Q: What does r²SCAN give for TiCuB (No. 63)?
A: The C_abs/V of a small sphere in water (400–700 nm) is 12 μm²/μm³ and the C_abs/V of a small sphere in water (700–1350 nm) is 4.8 μm²/μm³.

Task: estimate the r²SCAN result for Ca₃Mg₃InGa₂ (No. 189).
Answer: C_abs/V of a small sphere in water (400–700 nm) 17 μm²/μm³ and C_abs/V of a small sphere in water (700–1350 nm) 4.1 μm²/μm³

Task: estimate the r²SCAN result for ScMn3Rh4 (Im-3m).
Answer: C_abs/V of a small sphere in water (400–700 nm) 16 μm²/μm³ and C_abs/V of a small sphere in water (700–1350 nm) 5.6 μm²/μm³

Task: estimate the r²SCAN+rVV10 result for Zr5P2Te4 (R-3m).
Answer: C_abs/V of a small sphere in water (400–700 nm) 16 μm²/μm³ and C_abs/V of a small sphere in water (700–1350 nm) 5.4 μm²/μm³

Task: estimate the r²SCAN result for Ba2RhZn2 (C2/m).
Answer: C_abs/V of a small sphere in water (400–700 nm) 22 μm²/μm³ and C_abs/V of a small sphere in water (700–1350 nm) 7.1 μm²/μm³

Q: What does r²SCAN give for Sr2CaGa (P4/mmm)?
A: The C_abs/V of a small sphere in water (400–700 nm) is 54 μm²/μm³ and the C_abs/V of a small sphere in water (700–1350 nm) is 5.9 μm²/μm³.

Q: What does r²SCAN give for AgGa₁₁Sn (No. 12)?
A: The C_abs/V of a small sphere in water (400–700 nm) is 3.6 μm²/μm³ and the C_abs/V of a small sphere in water (700–1350 nm) is 0.97 μm²/μm³.

Q: What does r²SCAN give for MoCoZn (No. 107)?
A: The C_abs/V of a small sphere in water (400–700 nm) is 9.7 μm²/μm³ and the C_abs/V of a small sphere in water (700–1350 nm) is 4.2 μm²/μm³.

Task: estimate the r²SCAN result for Ti₂Co₂Pd (No. 127).
Answer: C_abs/V of a small sphere in water (400–700 nm) 9.6 μm²/μm³ and C_abs/V of a small sphere in water (700–1350 nm) 4.0 μm²/μm³

Q: What does r²SCAN give for Ba₂In₁₅Sn₂ (No. 166)?
A: The C_abs/V of a small sphere in water (400–700 nm) is 7.2 μm²/μm³ and the C_abs/V of a small sphere in water (700–1350 nm) is 1.9 μm²/μm³.

Q: What does r²SCAN give for Zr₄Rh₇Ga₆ (No. 229)?
A: The C_abs/V of a small sphere in water (400–700 nm) is 12 μm²/μm³ and the C_abs/V of a small sphere in water (700–1350 nm) is 4.0 μm²/μm³.

Task: estimate the r²SCAN result for ScTa₆C₃S₆ (No. 12).
Answer: C_abs/V of a small sphere in water (400–700 nm) 17 μm²/μm³ and C_abs/V of a small sphere in water (700–1350 nm) 9.2 μm²/μm³